Computed values

ordered Hf0.5Zr0.5SeTe (P-3m1), neutral tellurium antisite on the selenium site (next to 3 Hf), 48-atom supercell, elemental reference states | rVV10 | defect formation energy 0.80 eV
F5MnSc (C2/c), neutral fluorine vacancy (site 1 of 3), 28-atom supercell, elemental reference states | optPBE-vdW (remark: doubtful: it includes the strain energy of another functional's geometry) | defect formation energy 6.23 eV
Hg2Zn5Se2Te5 (P1), neutral Te-on-Se antisite (next to 4 Zn), 28-atom cell, from the pure elements | hybrid DFT (HSE06) (remark: doubtful: it includes the strain energy of another functional's geometry) | defect formation energy 0.42 eV
Al4GaInSb6 (P1), neutral antimony vacancy (site 5 of 6), 24-atom supercell, elemental reference states | hybrid DFT (HSE06) (remark: doubtful: it includes the strain energy of another functional's geometry) | defect formation energy 3.32 eV
ordered Hf1.5Zr0.5CN (C2/m), neutral hafnium vacancy (next to 3 C and 3 N), 32-atom supercell, elemental reference states | r2SCAN+D3(BJ) (remark: doubtful: it includes the strain energy of another functional's geometry) | defect formation energy 5.22 eV
MgSc4PtCu2 (R-3m), neutral Sc vacancy (8-fold site), 32-atom cell, from the pure elements | DFT (PBEsol) | defect formation energy 1.57 eV
CrN4V2W (P-6m2), neutral vanadium vacancy, 32-atom supercell, elemental reference states | DFT (r2SCAN) (remark: doubtful: the cells may be in different spin or electronic states, so their differences needn't come from the stated change) | defect formation energy 1.93 eV
YWO4 (C2/c), neutral O vacancy (3-fold site), 24-atom cell, from the pure elements | DFT (r2SCAN) | defect formation energy 5.38 eV
As3Ga6P2Sb (Pmm2), neutral native phosphorus interstitial, 24-atom supercell, elemental reference states | hybrid DFT (HSE06) (remark: doubtful: it includes the strain energy of another functional's geometry) | defect formation energy 3.37 eV
CaMg14Zr (P-6m2), neutral zirconium antisite on the magnesium site (next to 10 Mg and 2 Zr), 32-atom supercell, elemental reference states | rSCAN (remark: doubtful: it includes the strain energy of another functional's geometry) | defect formation energy 0.45 eV
InCr4CoSe8 (F-43m), neutral Co-on-Cr antisite, 28-atom cell, from the pure elements | DFT (r2SCAN) (remark: doubtful: it includes the strain energy of another functional's geometry) | defect formation energy 1.15 eV
Co2Ga3Ti3 (P31m), neutral gallium vacancy, 24-atom supercell, elemental reference states | DFT (r2SCAN) | defect formation energy 2.64 eV
Pt13Ag3 (Amm2), neutral Pt-on-Ag antisite (next to 2 Ag and 10 Pt), 32-atom cell, Pt-rich | DFT (PBEsol) | defect formation energy 0.16 eV
ordered TaW1.5Mo0.5N3 (P3m1), neutral nitrogen vacancy (next to 4 W), 48-atom supercell, elemental reference states | WC (remark: doubtful: it includes the strain energy of another functional's geometry) | defect formation energy 1.77 eV
ZrIr2In (P4/mmm), neutral Zr vacancy, 32-atom cell, from the pure elements | DFT (r2SCAN) | defect formation energy 2.86 eV
NbSnTiZn (Pmmm), neutral tin vacancy, 32-atom supercell, elemental reference states | hybrid DFT (HSE06) (remark: doubtful: it includes the strain energy of another functional's geometry) | defect formation energy 3.17 eV
O6Sr2TaTi (Fm-3m), neutral nitrogen interstitial, 30-atom supercell, elemental reference states | DFT (r2SCAN) | defect formation energy 7.79 eV
Hg2Se3Zn (P3m1), neutral selenium vacancy (next to 3 Hg and 1 Zn), 24-atom supercell, elemental reference states | OFR2 | defect formation energy 1.79 eV
GaInMgTe4 (I-4), neutral indium antisite on the gallium site, 35-atom supercell, elemental reference states | hybrid DFT (HSE06) | defect formation energy -0.02 eV
Ti3Bi (C2), neutral Bi-on-Ti antisite (14-fold site), 32-atom cell, Ti-rich | r2SCAN+D3(BJ) | defect formation energy 2.09 eV
MoSi3Ti4 (Cmmm), neutral silicon vacancy (next to 1 Mo, 3 Si and 8 Ti), 32-atom supercell, elemental reference states | DFT (PBEsol) | defect formation energy 2.25 eV
Pd5Si (Cmcm), neutral oxygen interstitial, in the palladium-rich limit, using a cell of 36 atoms | DFT (r2SCAN) | defect formation energy 0.60 eV
In2Al3P2As3 (Cm), neutral P vacancy (next to 2 Al and 2 In), 30-atom cell, from the pure elements | DFT (PBEsol) (remark: doubtful) | defect formation energy 3.02 eV
In2HfSe3 (P21/m), neutral Hf interstitial, 48-atom cell, from the pure elements | r2SCAN+rVV10 (remark: doubtful: it includes the strain energy of another functional's geometry) | defect formation energy 1.16 eV
Mo2TaVW4 (P-4m2), neutral tungsten vacancy (site 3 of 3), 32-atom supercell, elemental reference states | r2SCAN+D3(BJ)-ATM | defect formation energy 4.18 eV
Al3Ti2Zn3 (Pmmm), neutral aluminum vacancy (site 2 of 3), 32-atom supercell, elemental reference states | DFT (r2SCAN) | defect formation energy 2.25 eV
Ni2P2Sc (P-3m1), neutral nickel antisite on the phosphorus site, 30-atom supercell, elemental reference states | hybrid DFT (HSE06) (remark: doubtful: it includes the strain energy of another functional's geometry) | defect formation energy 3.04 eV
AgCaLaSe3 (P21/m), neutral calcium vacancy, 24-atom supercell, elemental reference states | optB88-vdW | defect formation energy 5.65 eV
AuInLaSr (F-43m), neutral lanthanum antisite on the indium site, 32-atom supercell, elemental reference states | r2SCAN+SOC (remark: doubtful: it includes the strain energy of another functional's geometry) | defect formation energy 2.03 eV
ordered Ga0.2Al0.8P0.8Sb0.2 (Cm), neutral phosphorus vacancy (site 1 of 4), 30-atom supercell, elemental reference states | PBEsol+D3(BJ) (remark: doubtful: it includes the strain energy of another functional's geometry) | defect formation energy 3.87 eV
AlGa4N4P (Imm2), neutral nitrogen antisite on the phosphorus site, 50-atom supercell, elemental reference states | PET-OMAD-S (machine-learned potential) | defect formation energy -1.21 eV
AgPt12Zn3 (P4/mmm), neutral silver antisite on the platinum site (site 3 of 5), 32-atom supercell, elemental reference states | r2SCAN+SOC (remark: doubtful: it includes the strain energy of another functional's geometry) | defect formation energy 0.48 eV